First-principles data

With DFT (PBEsol), we obtain for Hg4Be3Se2Te5 in R3m (remark: without LO-TO splitting) a highest Γ-point phonon frequency of 510 cm⁻¹.